Simulation summary

PET-OMat-S (machine-learned potential) predicts that AlIn2N3 (space group I-4m2) (-0.75% biaxial strain in the (001) plane) has an energy relative to the unstrained cell of 0.858 meV/atom and a mean in-plane stress, positive in tension of -1.320 GPa.
r2SCAN predicts that Pd3Ti2Mg (space group P4/mmm) (on the lattice of MgSc2Pd3) has a density of states within about 0.2 eV of the Fermi level of 0.902 states/eV per atom, a spin polarisation near the Fermi level of 23.09 % and a largest spin moment on one atom of 0.580 μB.